crystal & case & functional & remark & binding energy per atom against free atoms (positive if bound) [eV] \\
\hline
Pt_4 cluster supported on a MoSe$_2$ monolayer & lowest-energy structure found, unreacted with the surface & PBEsol & the same calculation in r2SCAN+rVV10 missed its lab check; the program warned about an electronic state & 4.17 \\